DFT results

DFT-HSE06 predicts that the (101) surface of Sc5RhAg4 in P4/mmm (13.0 Å film) has a workfunction of 3.39 eV.

DFT-HSE06 gives the (10-10) surface of trigonal La3Bi2Se in P-3m1 (7.8 Å slab) a workfunction of 2.86 eV.

r²SCAN+D3(BJ) gives a sheet of MnV2S6 in C2/m (2 layers) (remark: doubtful) a workfunction of 5.62 eV.

DFT-PBEsol gives the (001) surface of YGeBi in Cmcm (8.3 Å film) a workfunction of 3.75 eV.

DFT-r2SCAN predicts that the (100) surface of Co2NiAg in I4/mmm (5.4 Å film) has a workfunction of 4.51 eV.

PBEsol+D3(BJ) gives a film, in (001) orientation, of Ca4LaSe5 (~15 Å thick ({100} of the parent cubic lattice), outermost Ca replaced by Sr) a workfunction of 2.33 eV.

HISS gives a (10-10) film of Sc3Pt2Ga3 (about 12 Å thick (on the ordered crystal's own axes), with Pd for the outermost Pt) a workfunction of 3.45 eV.

DFT-r2SCAN predicts that the (10-10) surface of hexagonal TiIrP in P-62m (16.1 Å slab) has a workfunction of 4.05 eV.

TM gives the (11-20) surface of hexagonal Zn2WMoN4 in P-6m2 (7.2 Å slab) (remark: doubtful) a workfunction of 4.06 eV.

DFT-r2SCAN predicts that the (100) surface of tetragonal InGa3 in I4/mmm (8.1 Å slab) has a workfunction of 4.20 eV.

r²SCAN+rVV10 predicts that the (101) surface of tetragonal La5Cu4Zn in P4/mmm (7.1 Å slab) has a workfunction of 3.32 eV.

DFT-HSE06 gives the (110) surface of cubic AgAuSn in F-43m (9.0 Å slab) a workfunction of 4.45 eV.

DFT-r2SCAN predicts that the (10-10) surface of hexagonal Sc3Rh2PdGa3 in P-62m (12.4 Å slab) has a workfunction of 3.85 eV.

DFT-r2SCAN gives the (100) surface of CaIrFeGe2 in I-4m2 (8.1 Å film) a workfunction of 4.03 eV.

DFT-PBEsol predicts that the (110) surface of anti-post-perovskite V3PN (5.9 Å slab) has a workfunction of 3.92 eV.

DFT-PBEsol predicts that a film, in (10-10) orientation, of Mg3Ir2PdIn3 (ca. 13 Å thick, in the ordered crystal's own setting) has a workfunction of 4.18 eV.

DFT-PBEsol gives the (100) surface of Fe3Al2 in Fdd2 (8.6 Å film) a workfunction of 4.71 eV.

SOGGA gives the (110) surface of tetragonal PtAu4Ag4 in I4/mmm (12.1 Å slab) a workfunction of 4.81 eV.

HISS gives the (100) surface of orthorhombic Zr2AuC in Cmcm (6.5 Å slab) a workfunction of 3.45 eV.

DFT-HSE06 predicts that a film, in (0001) orientation, of Mg3YSc3 (ca. 13 Å thick, in the ordered crystal's own setting) (remark: doubtful: this k-mesh is coarse for a metal) has a workfunction of 3.82 eV.

In the lab, CeC2 (I4/mmm) shows a work function of 2.49 eV. MS1 gives the (110) surface of tetragonal CeC2 in I4/mmm (13.1 Å slab) a workfunction of 2.43 eV.

DFT-HSE06 predicts that the (110) surface of tetragonal TaPt2 in I4/mmm (7.2 Å slab) has a workfunction of 4.88 eV.

HSEsol predicts that a film, in (110) orientation, of Pd3Te (ca. 14 Å thick) has a workfunction of 4.75 eV.

HSE12 gives the (100) surface of tetragonal Fe4Pd5 in I4/mmm (8.0 Å slab) a workfunction of 4.12 eV.